Simulation summary

* C10H6F3LiN6 [P-1]: r2SCAN+rVV10 electron mass (at 3° from a) 11 m_e, electron mass (at 16° from c) 49 m_e
* FeSb4O12 [P1]: r2SCAN+U electron mass (at 2° from b) 12 m_e
* K3Pr2SmSe6 [C2/m]: r2SCAN+rVV10 electron mass (along b) 0.47 m_e, electron mass (along a) 0.47 m_e, electron mass (normal to the ab plane) 0.72 m_e
* Ag4HgSi2S7 [Cc]: r²SCAN electron mass (along [101]) 0.23 m_e, electron mass (along b) 0.31 m_e, electron mass (at 26° from [10−1]) 0.33 m_e
* K2NaH3 [P-3m1]: r²SCAN electron mass (in the ab plane) 0.50 m_e, electron mass (along c) 0.65 m_e
* C12H12N2OS [P21]: r2SCAN+rVV10 electron mass (at 13° from [10−1]) 2.2 m_e, electron mass (at 26° from [101]) 2.7 m_e, electron mass (along b) 12 m_e
* RbAl(SO4)2 [P-3m1]: r²SCAN electron mass (in the ab plane) 0.52 m_e, electron mass (along c) 0.55 m_e
* Ca5P4 [Cmce]: r²SCAN electron mass (along c) 0.61 m_e, electron mass (along b) 0.71 m_e, electron mass (along a) 26 m_e